According to LAK on r2SCAN geometries, a Zn atom (bonded to 4 O; 3.22 Å from the defect) at interstitial H (charge -1; as H on metal; nearest metals Zn at 1.6 Å, Ga at 1.7 Å, Zn at 3.0 Å, Zn at 3.2 Å and Ga at 3.3 Å) in InGaZnO<sub>4</sub> with an amorphous structure (remark: such values missed their lab check; a learned potential made the glass; usually not the lowest form at this charge) has a ⁶⁷Zn NQCC (C_Q) of 24.4 MHz.